Calculated properties

Pd₈SZn₂ [Immm]; r²SCAN; avg. Bader charge (Pd): -0.10 e; avg. Bader charge (Zn): 0.55 e; avg. Bader charge (S): -0.33 e